DFT results

Compound & Symmetry & Case & Functional & Result \\
\hline
HfSn3O8 & C2/m & N substituting for O (site 3 of 3), 12.5% N & DFT-PBE & net spin moment of the cell 1 μB; largest spin moment on one atom 0.695 μB \\
CdMgS2 & P3m1 & neutral Cd vacancy, 36-atom cell & DFT-PBE & mean outward shift of the defect site's first shell of neighbours -0.012 Å; largest shift of a host atom 0.129 Å \\
trigonal CsI$_{2}$Tl & P-3m1 & - & DFT-PBE & volume 52.3 Å³/atom \\
Cd2SSe & P3m1 & (11-20) surface, 4.2 Å film & DFT (LDA) & electron affinity 3.90 eV \\